At the DFT-HSE06 level, F on O's site next to Mg on Si's site in alpha-quartz SiO2 [P3221] (net spin 0 μB at charge +1 and 1 μB at charge 0) (remark: it has rearranged away from the named sites; one vibration describes it poorly; from an extrapolated curve; such values missed their lab check) shows a HR factor, q = +1, starting at the q = 0 geometry of 41.

At the HISS level, a complex of a N substitutional on O and an O monovacancy (NO–VO) in β-gallia (O sites: CN = 3 to Ga, d_avg = 1.91 Å, and CN = 4 to Ga, d_avg = 2.01 Å, M = 0 μB (q = +1), 1 μB (q = 0), metastable at q = +1) (remark: one charge is never the lowest (negative U); one vibration describes it poorly; such values missed their lab check) shows a HR factor, q = +1, starting at the q = 0 geometry of 110, a ħΩ (charge +1, +1/0 configuration coordinate) of 16 meV and a ħΩ (charge 0, +1/0 configuration coordinate) of 24 meV.